At the DFT-LDA level, Ir₅Pt (Cmmm) shows a DOS near EF (about ±0.2 eV) of 1.045 states/eV per atom.

According to GGA-PBEsol, Mg₂ZnO₃ (I4/mmm) (ε_biax = +0.5% in the (100) plane) (remark: doubtful) has a directionally averaged hole effective mass (harmonic mean) of 0.837 m0.